When orthorhombic ordered Zr0.5Ti0.5Si (Pmn21) is calculated with r²SCAN, the net magnetic moment is 0.00 μB per atom.
When rhombohedral Zr3O (R-3c) is calculated with r²SCAN, the net magnetic moment is 0.00 μB per atom.
We ran r²SCAN on tetragonal LaMg4Tl2 (P42/mnm) and found that its net magnetic moment is 0.00 μB per atom.
We ran r²SCAN on tetragonal Sc2Ag3 (I4/mmm) and found that its net magnetic moment is 0.00 μB per atom.
When Cu3SbS3 (P212121) is calculated with r2SCAN+rVV10, the net magnetic moment is 0.00 μB per atom.
When orthorhombic Fe2Pt3Al (Cmmm) is calculated with r²SCAN, the net magnetic moment is 1.19 μB per atom.
When cubic PtAlGe (F-43m) is calculated with r²SCAN, the net magnetic moment is 0.00 μB per atom.
When tetragonal Hf2ZrSi2 (P4/mbm) is calculated with r²SCAN, the net magnetic moment is 0.00 μB per atom.
When orthorhombic Y5Si3N9 (Cmce) is calculated with HSE, the net magnetic moment is 0.00 μB per atom.
When MgMnO3 (R-3) is calculated with r²SCAN, the net magnetic moment is 0.00 μB per atom.
We ran HSE on trigonal AlThSbO6 (P312) and found that its net magnetic moment is 0.00 μB per atom.
We ran r²SCAN on tetragonal MgWIr2 (P4/mmm) and found that its net magnetic moment is 0.00 μB per atom.
We ran r2SCAN+U on rhombohedral MgNiGe2O6 (R3) and found that its net magnetic moment is 0.00 μB per atom.
When K2Er2B2TeO10 (P21/c) is calculated with r²SCAN (remark: 4f moments left out), the net magnetic moment is 0.00 μB per atom.
When tetragonal Sc2Rh5ZnB2 (P4/mbm) is calculated with r²SCAN, the net magnetic moment is 0.00 μB per atom.
When tetragonal V8Sn (I4/mmm) is calculated with r2SCAN+rVV10, the net magnetic moment is 0.00 μB per atom.
When orthorhombic Cu2SnSeS2 (Cmc21) is calculated with r2SCANh, the net magnetic moment is 0.00 μB per atom.
When monoclinic ZnNiGe2O6 (C2/c) is calculated with r2SCAN+U, the net magnetic moment is 0.00 μB per atom.
When ilmenite NaSbO3 (R-3) is calculated with r²SCAN, the net magnetic moment is 0.00 μB per atom.
We ran r²SCAN on tetragonal La2Be2GeO7 (P-421m) and found that its net magnetic moment is 0.00 μB per atom.
When rhombohedral Ca3SnSe4 (R-3m) is calculated with r²SCAN, the net magnetic moment is 0.00 μB per atom.
We ran r2SCAN+rVV10 on Tl3BO3 (P63/m) and found that its net magnetic moment is 0.00 μB per atom.
We ran r²SCAN on cubic ZrNbRh6 (Fm-3m) and found that its net magnetic moment is 0.00 μB per atom.
When orthorhombic CaMn2O4 (Fddd) is calculated with r2SCAN+U, the net magnetic moment is 0.00 μB per atom.